Within r²SCAN, a germanium-site vacancy in α-quartz germanium oxide in P3<sub>1</sub>21 (charge -4) is found to have a q<sub>Bader</sub>(O) averaged over 2 atoms 6.1 Å from the defect center of -1.27 e.
An O atom (bonded to 1 Ga and 3 Zn; 3.09 Å from the defect) at an O vacancy (charge +2; the missing O was bonded to 1 In, 1 Ga and 1 Zn; nearest metals In at 2.2 Å, Zn at 2.7 Å, Ga at 2.8 Å, Zn at 3.0 Å and Zn at 3.2 Å) in low-density amorphous InGaZnO<sub>4</sub> (5.24 g/cm³) was studied in HSE06 on r2SCAN geometries (remark: such values missed their lab check; a learned potential made the glass), where its C_Q(¹⁷O) equals 1.88 MHz.
Interstitial Ir in β-Si3N4 in P63/m (net spin 0 μB at charge -1 and 1 μB at charge -2) was studied in DD-r2SCAN (remark: one charge is never the lowest (negative U)), where its ΔQ in the one-dimensional configuration coordinate diagram (-1/-2) equals 9.26 amu^½ Å and its largest atomic displacement between the -1 and -2 charge states equals 0.56 Å.
Within r2SCAN-D4//ωB97X-D3(BJ), the gas-phase DEA channel Ta(OH)<sub>4</sub> + e⁻ → Ta(OH)<sub>3</sub> + OH⁻ (remark: not checked against measurements) is found to have a thermodynamic threshold energy at 0 K of 3.03 eV.
the gas-phase ion-pair formation e⁻ + ZnEtF → ZnF⁻ + C2H5⁺ + e⁻ was studied in B2GP-PLYP-D3(BJ)//ωB97X-D3(BJ) (remark: not checked against measurements), where its thermodynamic threshold energy at 0 K equals 9.13 eV.
Within LDA, a stack of two identically oriented MoS<sub>2</sub> monolayers gliding from the AbA BcB to the AbA CaC arrangement (under a vertical pressure of 2 GPa, sites lettered from the bottom, anions in capitals) (remark: not checked against measurements) is found to have a monolayer (1L) 2D stiffness C11 of 146.7 N/m and a monolayer (1L) 2D stiffness C12 of 33.5 N/m.
atomic N adsorbed on Ir(111), with a quarter layer of O in fcc hollows (2×2) (coverage 0.98 per nm²) was studied in r2SCAN+rVV10, where its surface preparation energy (distortion to the adsorption geometry) equals 0.28 eV, its interaction energy between the distorted adsorbate and distorted surface equals -4.96 eV, its non-local van der Waals contribution to the adsorption energy equals -0.13 eV, its ΔZPVE upon adsorption equals 0.09 eV and its largest harmonic wavenumber of the adsorbed species equals 614 cm^-1.
a t-ZrO<sub>2</sub> (001) slab in vacuum (P42/nmc, 2 cation layers) (indexed on a 3.6 × 3.6 × 5.2 Å cell, with 2 × (O replaced by 2 F) on each face per 26 Å² cell) was studied in PBEsol on r2SCAN+rVV10 geometries (remark: not checked against measurements), where its energy of the parent bulk crystal relative to the bulk monoclinic (P21/c) phase equals 78.7 meV per cation.
Within ωB97M-V//ωB97X-D3(BJ), the gas-phase dissociation PCl2(NEt2)⁺ → PCl2⁺ + NEt2 (remark: not checked against measurements; the ion is at best metastable) is found to have a 0 K dissociation energy of 3.18 eV.
A Cl atom (in Cl2OW; bonded to W; one of 2 alike) of reacted WOCl4 (split into Cl2OW (on Si) and 2 × Cl (on Si)) on bare Si(100), with buckled dimers (p(2×2)) (coverage 0.85 per nm²) was studied in PBEsol ΔSCF on r2SCAN+rVV10 geometries (remark: its lab check passed, but had no case like this; other products may be lower; less sure, as electrons probably drifted into a level that the hole pulls down), where its Cl 2p3/2 core-level binding energy (CLBE, from the surface's pre-adsorption vacuum level, aligned to one measured peak) equals 204.45 eV.
Within ωB97M-V//ωB97X-D3(BJ), the gas-phase dissociation Ta(NtBu)Br⁻ → TaBr⁻ + NtBu (remark: not checked against measurements) is found to have a 0 K dissociation energy of 6.37 eV.
Within scalar-relativistic PBE0, a two-atom system of uncharged Li and I in free space (lowest electronic state found, relative to the separate atoms) (remark: not checked against measurements) is found to have a V(r = 0.35 Å) of 929.3 eV, a V(r = 0.4 Å) of 671.5 eV, a V(r = 0.45 Å) of 502.2 eV, a V(r = 0.5 Å) of 383.6 eV, a V(r = 0.6 Å) of 229.8 eV and a V(r = 0.7 Å) of 140.5 eV.
Within r2SCAN+rVV10, the reaction Si-N + H2O → Si-OH + H-N of one molecule with one Si-N bond in amorphous Si4O5N2 (at one 1.73 Å bond picked as typical, with the attacked Si bonded to 2 O and 2 N, and the leaving N to 3 Si at angles of 107° and 129° to the bond) (remark: this method missed its lab check on reaction energies; a learned potential made the glass; the attacked bond doesn't fully break) is found to have an E(product) − E(empty glass) − E(free molecule) of 0.76 eV.
the gas-phase dissociative electron attachment e⁻ + SiHClBrI → SiHClBr⁻ + I was studied in B2GP-PLYP-D3(BJ)//ωB97X-D3(BJ) (remark: not checked against measurements), where its thermodynamic threshold energy at 0 K equals 0.72 eV.
Germanium substituting for gallium in alpha-gallia (charge +1) was studied in GGA-PBEsol, where its on-site IFC of Ge (softest axis) equals 22.7 eV/Å², its Ge self-force constant in the principal direction of intermediate stiffness equals 26.3 eV/Å² and its maximum principal value of the onsite force-constant tensor Φ<sub>ii</sub> of the germanium atom equals 26.3 eV/Å².
Within r2SCAN+rVV10, a suspended 6-cation-layer-thick TiO<sub>2</sub> membrane cut parallel to the (112) plane of anatase (I41/amd) (bare) (remark: not checked against measurements; the k-mesh can miss a band edge) is found to have an ionization energy averaged over both surfaces of 8.18 eV, an E<sub>ea</sub> averaged over the two sides of 5.47 eV and a theoretical band gap (counting any surface states) of 2.71 eV.
Within HSE06 (partly with r2SCAN force constants) + T-matrix and Boltzmann transport, iron on a lattice site in cubic diamond (carbon) (neutral, 1e20 defects/cm³) (remark: the same calculation in r2SCAN missed its lab check; from a small supercell, whose images affect the defect strongly) is found to have a phonon heat conductivity at a temperature of 200 K of 1190 W/(m K), a phonon heat conductivity at a temperature of 400 K of 581 W/(m K) and a phonon heat conductivity at a temperature of 600 K of 491 W/(m K).
Within r²SCAN, an In atom (neighbours O at 2.11, 2.14, 2.14, 2.17 and 2.27 Å; H at 2.18 Å; nearest metal Zn at 3.03 Å; 2.18 Å from the defect) at interstitial H (charge 0; as H on metal; nearest metals Zn at 1.7 Å, In at 2.2 Å, Zn at 2.3 Å, Zn at 2.7 Å and In at 3.2 Å) in amorphous In-Zn-O with In:Zn = 1:2 (remark: a learned potential made the glass; the structure isn't a minimum in HSE06; this method's Ga and In couplings were 30 to 70% too small in two measured radicals; the isotropic part lacks core polarization; this form is never the stable one in HSE06) is found to have an isotropic ¹¹⁵In HFCC of -152 MHz, a weakest principal hyperfine coupling to the indium-115 nucleus of -145 MHz, an intermediate-magnitude principal value of the ¹¹⁵In hyperfine tensor of -154 MHz and a ¹¹⁵In HFCC (largest-magnitude principal component) of -156 MHz.
B2 AgCd (r2SCAN structure) was studied in LAK (remark: the lattice has imaginary phonons at 295 K in one or more functionals), where its average Fermi velocity equals 16.0 ×10⁵ m/s.
An O atom (bonded to 1 In, 1 Ga and 1 Zn; 2.84 Å from the defect) at an O vacancy holding one H (charge +1; as H on metal; the missing O was bonded to 2 Ga and 1 Zn; nearest metals Zn at 1.9 Å, Ga at 1.9 Å, Ga at 1.9 Å, Ga at 3.2 Å and Ga at 3.4 Å) in amorphous In-Ga-Zn-O (In:Ga:Zn = 1:1:4) was studied in LAK on r2SCAN geometries (remark: such values missed their lab check; a learned potential made the glass), where its C_Q(¹⁷O) equals 4.99 MHz.
A Ga atom (bonded to 4 O; 1.83 Å from the defect) at an O vacancy (charge +2; the missing O was bonded to 1 In and 2 Ga; nearest metals Ga at 1.7 Å, Ga at 1.8 Å, In at 2.1 Å, Ga at 3.0 Å and Ga at 3.2 Å) in amorphous In-Ga oxide (In:Ga = 1:1) was studied in LAK on r2SCAN geometries (remark: such values missed their lab check; a learned potential made the glass; the sign means little, as η is near 1), where its ⁷¹Ga QCC (C_Q) equals -12.5 MHz.
the intermediate in the aqueous cleavage of the Si-Br bond of Si(SiH3)3-Br (a cluster model of silicon after a halogen's etch) by HF2⁻ (3 further explicit waters, etchant at 1 mol/L, associative path; at this point: adduct) was studied in ωB97M-V/SMD//B3LYP-D4, where its Wiberg index of the scissile Si–Br bond to the leaving group equals 0.27, its IAO atomic charge at the Si centre equals 0.42 e, its IAO charge on the leaving Br equals -0.69 e and its new-bond Si–F Wiberg index equals 0.44.
Within RPBE, the asymmetric 52.2° grain boundary (3 -4 0)/(2 -11 10) (Σ75) in fcc Ag (remark: not checked against measurements; a lower structure may exist; sensitive to the k-points; may depend on the cell's size) is found to have an E<sub>GB</sub> of 0.43 J/m2.
substitutional F at the W site 5.1 Å below the Si-terminated (112) surface of tetragonal WSi<sub>2</sub> (F relaxes off the site) was studied in BEEF-vdW on rescaled rev-vdW-DF2 geometries (remark: the same calculation in rev-vdW-DF2 missed its lab check on pure metals), where its substitution energy of F for W (F referenced to gas-phase HF minus ½ H<sub>2</sub>, W to solid W) equals 3.98 eV.